clean (0001)-oriented α-Al2O3 surface, Ga atom (bonded to 3 C, and to O of the surface) of intact adsorbed GaMe3, areal coverage of 0.73 per square nanometer | r2SCAN+rVV10 (remark: at best metastable, as a reacted form is lower) | shortest Ga–C bond length: 1.98 Å | longest Ga-C bond distance: 2.20 Å | Ga–O(surf) bond length: 2.00 Å | height above the topmost non-hydrogen atom of the adsorbate-free surface: 1.8 Å
bare NiAl(110), Ga atom (in C4H10Ga; bonded to 2 C, and to 2 Ni and Al of the surface) of reacted GaEt3 (split into C4H10Ga (on Al and Ni) and C2H5 (on Al and Ni)), coverage 1.08 per nm² | r2SCAN+rVV10 (remark: other products may be lower) | shortest Ga–C bond length: 2.01 Å | longest Ga-C bond distance: 2.02 Å | Ga–Ni(surf) bond length: 2.51 Å | Ga–Al(surf) bond length: 2.82 Å | height above the topmost non-hydrogen atom of the adsorbate-free surface: 1.9 Å
OH-terminated amorphous HfO2 (6.7 OH nm⁻²), Ga atom (bonded to 3 C, and to O of the surface) of intact adsorbed GaMe3, areal coverage of 0.84 per square nanometer | r2SCAN+rVV10 (remark: one small patch, and a learned potential made the glass) | shortest Ga–C bond length: 1.98 Å | longest Ga-C bond distance: 2.01 Å | Ga–O(surf) bond length: 2.05 Å | height above the topmost non-hydrogen atom of the adsorbate-free surface: 0.5 Å